Computed values

Crystal & Space group & Theory & Result \\
\hline
CsMn2Sb2 & I4/mmm & GGA-PBEsol & largest site-resolved magnetic moment 3.13 μ_B; spontaneous magnetization 0.00 T; unsigned degree of spin polarisation at EF 0.0 %; energy change from FM to the most stable non-FM ordering -154 meV per magnetic atom \\
YMn6Au3 & P4/mmm & r²SCAN & volumetric mass density 9.82 g/cm³; decomposition energy ΔEd (compound minus competing phases) 54 meV atom⁻¹; cohesive energy per atom 3.72 eV/atom; DOS at EF 0.40 per eV per atom \\